Q: What does r2SCAN give for a Ga atom (bonded to 4 O at 1.81 to 1.86 Å) (the highest in coupling of 3 such) in InGaZnO4 (amorphous, low density, 5.53 g/cm³) (defect-free, melt-quenched sample 1) (remark: such values missed their lab check; a learned potential made the glass)?
A: The quadrupole coupling C_Q of ⁷¹Ga is 12.7 MHz and the field-gradient asymmetry η is 0.68.

Task: estimate the LAK on r2SCAN geometries result for a Ga atom (bonded to 4 O; 2.28 Å from the defect) at interstitial H (charge -1; as H on metal; nearest metals In at 1.7 Å, Zn at 1.9 Å, Ga at 2.3 Å, Ga at 2.9 Å and In at 3.3 Å) in a-In–Ga–Zn–O with cation ratio In:Ga:Zn = 1:3:2 (remark: such values missed their lab check; a learned potential made the glass; usually not the lowest form at this charge).
Answer: quadrupole coupling C_Q of ⁷¹Ga 21.6 MHz

Q: What does HSE06 on r2SCAN geometries give for a Ga atom (bonded to 4 O; 3.98 Å from the defect) at an O vacancy holding one H (charge +1; as H on metal; the missing O was bonded to 2 In and 1 Ga; nearest metals Ga at 1.7 Å, In at 2.1 Å, In at 2.8 Å, Ga at 3.1 Å and Ga at 3.2 Å) in amorphous indium-gallium oxide (1:1 In:Ga) (remark: such values missed their lab check; a learned potential made the glass)?
A: The quadrupole coupling C_Q of ⁷¹Ga is -9.7 MHz.

Q: What does r2SCAN with semicore states give for a Ga atom (bonded to 4 O at 1.80 to 1.89 Å) (the higher in coupling of 2 such) in a-In–Ga–Zn–O with cation ratio In:Ga:Zn = 2:2:1 (defect-free, melt-quenched sample 4) (remark: such values missed their lab check; a learned potential made the glass)?
A: The quadrupole coupling C_Q of ⁷¹Ga is -18.2 MHz.

Q: What does HSE06 on r2SCAN geometries give for a Ga atom (bonded to 4 O; 3.52 Å from the defect) at interstitial H (charge +1; as a hydroxyl; nearest metals Ga at 2.3 Å, Ga at 2.4 Å, Zn at 2.4 Å, Ga at 2.7 Å and Ga at 2.8 Å) in amorphous gallium-zinc oxide (5:1 Ga:Zn) (remark: such values missed their lab check; a learned potential made the glass)?
A: The quadrupole coupling C_Q of ⁷¹Ga is 15.3 MHz.

Task: estimate the r2SCAN result for a Ga atom (bonded to 5 O; to 4 O without the defect; 3.35 Å from the defect) at an O vacancy (charge 0; the missing O was bonded to 3 Ga; nearest metals Ga at 1.2 Å, Ga at 1.9 Å, Ga at 2.5 Å, Ga at 3.3 Å and Ga at 3.4 Å) in amorphous Ga2O3 (a-Ga2O3) (remark: such values missed their lab check; a learned potential made the glass; includes a lasting rearrangement of the glass).
Answer: quadrupole coupling C_Q of ⁷¹Ga 8.4 MHz and field-gradient asymmetry η 0.39

Q: What does r2SCAN give for a Ga atom (bonded to 5 O; 2.75 Å from the defect) at interstitial H (charge -1; as H on metal; nearest metals Ga at 1.6 Å, Zn at 2.1 Å, Ga at 2.7 Å, Ga at 3.1 Å and Ga at 3.2 Å) in a-In–Ga–Zn–O with cation ratio In:Ga:Zn = 1:2:1 (remark: such values missed their lab check; a learned potential made the glass; usually not the lowest form at this charge; includes a lasting rearrangement of the glass)?
A: The quadrupole coupling C_Q of ⁷¹Ga is -15.7 MHz and the field-gradient asymmetry η is 0.74.